Computed values

Within hybrid DFT (HSE06), In8S3Se12 [C2/c, monoclinic] is found to have a calculated band gap of 2.18 eV. Within hybrid DFT (HSE06), Ag2Al2S3Te [C2, monoclinic] is found to have a calculated band gap of 2.60 eV. In2O5Pb [Cmcm, orthorhombic] was studied in hybrid DFT (HSE06), where its calculated band gap equals 1.57 eV. Within hybrid DFT (HSE06), Se3Sn [Cmcm, orthorhombic] is found to have a calculated band gap of 0.00 eV. Bi2Pb4S7 [R-3m, rhombohedral] was studied in hybrid DFT (HSE06), where its calculated band gap equals 1.01 eV. Ca3O32SrV12 [C2/m, monoclinic] was studied in hybrid DFT (HSE06), where its calculated band gap equals 2.43 eV. cubic perovskite cesium cadmium fluoride [Pm-3m, cubic] was studied in hybrid DFT (HSE06), where its calculated band gap equals 5.42 eV. Sc2ZnN [Cmcm] was studied in r²SCAN+rVV10, where its calculated band gap equals 0.00 eV. Within G0W0 with spin-orbit coupling, spinel magnesium gallate is found to have a calculated band gap of 6.00 eV. PbMg17Zn18Se18S18 [P3m1] was studied in HSEsol, where its calculated band gap equals 2.26 eV. Within hybrid DFT (HSE06), RaMn2As2 [I4/mmm] is found to have a calculated band gap of 1.14 eV. Within hybrid DFT (HSE06), ordered Ge0.5Si0.5O2 [Cmmm, orthorhombic] is found to have a calculated band gap of 5.29 eV. holmium titanate (Ho2Ti2O7) [Fd-3m, cubic] was studied in hybrid DFT (HSE06) (remark: 4f levels left out), where its calculated band gap equals 4.48 eV. Ba2HfLi2Se5 [C2/m, monoclinic] was studied in hybrid DFT (HSE06), where its calculated band gap equals 1.59 eV. Ce2GdSi2 [P4/mbm, tetragonal] was studied in DFT (r2SCAN), where its calculated band gap equals 0.00 eV. Within hybrid DFT (HSE06), HfZrO4 [P21] is found to have a calculated band gap of 5.34 eV. Se2TeZn3 [Cc, monoclinic] was studied in hybrid DFT (HSE06), where its calculated band gap equals 2.20 eV. In4S9Sb2 [P21/m, monoclinic] was studied in DD-RSH-CAM with spin-orbit coupling, where its calculated band gap equals 2.32 eV. CSnTi3 [Cmcm, orthorhombic] was studied in DFT (r2SCAN), where its calculated band gap equals 0.00 eV. Within TASK, AlBLi2O4 [I-4, tetragonal] is found to have a calculated band gap of 8.61 eV. O4PtSn [Cmmm, orthorhombic] was studied in hybrid DFT (HSE06), where its calculated band gap equals 1.49 eV. rubidium metaborate (RbBO2) [R-3c, rhombohedral] was studied in hybrid DFT (HSE06), where its calculated band gap equals 5.73 eV. Within DFT (r2SCAN), Au11Cu54 [P-6, hexagonal] is found to have a calculated band gap of 0.00 eV. Al6Lu17O36Tc [P1, triclinic] was studied in PBE0, where its calculated band gap equals 3.23 eV.